First-principles data

CaZn2(AsO4)2·4H2O [Pc] was studied in r²SCAN, where its hole effective mass along the c axis equals 12 m_e and its hole eff. mass (b direction) equals 46 m_e. Within r²SCAN, SrCaO2 [R-3m] is found to have a hole effective mass in the ab plane of 1.4 m_e and a hole effective mass along the c axis of 1.6 m_e. Within r²SCAN, LaMnN3 [C2/m] is found to have a hole eff. mass (b direction) of 1.6 m_e, a hole effective mass m_h* at 17° from the (001) normal of 5.0 m_e and a hole band mass in a direction inclined at 17° to [100] of 37 m_e. orthorhombic SrMn3(AsO4)3 [No. 74] was studied in r²SCAN+U, where its hole effective mass along the c axis equals 2.9 m_e and its a-axis hole effective mass equals 6.1 m_e. rhombohedral MnSc3Se6 [No. 148] was studied in r²SCAN, where its hole effective mass in the ab plane equals 3.3 m_e and its hole effective mass along the c axis equals 2.9 m_e. Within r²SCAN+rVV10, monoclinic C5H13Cl3N2Zn [No. 4] is found to have a hole eff. mass (b direction) of 3.8 m_e, a hole band mass in a direction inclined at 20° to [100] of 14 m_e and an effective mass of holes at an angle of 5° to [101] of 22 m_e. monoclinic RbK(O2)3 [No. 12] was studied in r²SCAN, where its hole eff. mass (b direction) equals 1.4 m_e and its hole effective mass along the c axis equals 32 m_e. Within r²SCAN+U, tetragonal Ba2CoNbO6 [No. 139] is found to have a hole effective mass in the ab plane of 1.7 m_e and a hole effective mass along the c axis of 0.82 m_e. orthorhombic K3TcO3 [No. 63] was studied in r²SCAN, where its hole effective mass along the c axis equals 14 m_e. Within r²SCAN, RbNaGa2H8 [R-3] is found to have a hole effective mass in the ab plane of 2.5 m_e and a hole effective mass along the c axis of 3.1 m_e. Within r²SCAN+rVV10, tetragonal Ag2GaAlSe4 [No. 82] is found to have a hole effective mass in the ab plane of 1.1 m_e and a hole effective mass along the c axis of 0.52 m_e. Within r²SCAN+rVV10, rhombohedral BaPuBr6 [No. 148] is found to have a hole effective mass in the ab plane of 13 m_e and a hole effective mass along the c axis of 2.1 m_e. orthorhombic Rb2AuH [No. 63] was studied in r²SCAN+rVV10, where its a-axis hole effective mass equals 0.42 m_e, its hole effective mass along the c axis equals 0.82 m_e and its hole eff. mass (b direction) equals 10 m_e. Within r²SCAN+rVV10, RaSbO2I [Cmcm] is found to have an a-axis hole effective mass of 1.9 m_e and a hole effective mass along the c axis of 2.0 m_e. Within r²SCAN+rVV10, trigonal InGaAl2Br8 [No. 164] is found to have a hole effective mass in the ab plane of 3.5 m_e and a hole effective mass along the c axis of 8.9 m_e. tetragonal Rb2ThI5Br [No. 107] was studied in r²SCAN+rVV10, where its hole effective mass in the ab plane equals 1.4 m_e and its hole effective mass along the c axis equals 0.83 m_e.